Simulation summary

1. Ta3MoC2 in P3m1: r²SCAN (remark: without LO-TO splitting) highest phonon wavenumber at q = 0 (without LO–TO splitting) 658 cm^-1
2. Ba₂SrAl₃Si₃H₃ in R3: PET-OMAD-S (machine-learned potential) aggregate shear-wave velocity VS 3.174 km s⁻¹, Debye characteristic temperature from elastic data 386.3 K
3. TaWC in P3m1: r²SCAN density of states N(E) averaged over approximately EF ± 0.2 eV 0.319 states/eV per atom, average Fermi velocity 6.962 10⁵ m/s, shear modulus (VRH average) 173.3 GPa, Young's modulus (Voigt–Reuss–Hill average) 436.0 GPa, elastic constant C11 539.2 GPa, elastic constant C12 147.6 GPa
4. rock-salt SrS in Fm-3m, +0.5% uniaxial strain along [001]: GW (G0W0@PBE) calculated lowest direct bandgap 4.402 eV; vs measured: unstrained SrS (NaCl structure, Fm-3m): smallest direct gap 4.83 eV (2 K, at X)
5. rocksalt barium telluride in Fm3̄m, external pressure of 2 GPa: GW (G0W0@PBE) calculated bandgap 2.30 eV
6. ZrHf₂C₃ in P3̄m1, lattice parameters set to ZrTa₂C₃ values: r²SCAN density of states N(E) averaged over approximately EF ± 0.2 eV 0.121 states/eV per atom
7. AlBP₂ in P4̄m2, lattice parameters set to GaBP₂ values: LDA (remark: doubtful) electron band mass 0.40 m_0
8. NaCl-type cesium fluoride: GGA-PBEsol bulk elastic modulus 26 GPa; vs measured: bulk modulus 23.89 GPa (NaCl structure, 298 K, from single-crystal elastic constants)